{"formula": "AlTi2N", "sg": "P6_3/mmc", "case": "O at a vacancy trap on the Ti sublattice, O next to 3 Al and 1 Ti", "xc": "r2SCAN", "shortest oxygen-aluminum distance [Å]": 1.84, "shortest oxygen-titanium distance [Å]": 2.10, "offset of the oxygen atom from the closest occupied aluminum site (perfect-crystal position) [Å]": 1.72, "off-centre distance of O from the nearest Ti vacancy site [Å]": 2.3}